Calculated properties

According to PBE, a (11-20)-oriented ordered Ga0.6Al0.4P surface (No. 160) (thickness t = 7.8 Å) has a mean distance to the nearest neighbour of 2.354 Å, a distance between the film's outermost nuclei of 6.274 Å and a shortest distance between two atoms of 2.341 Å.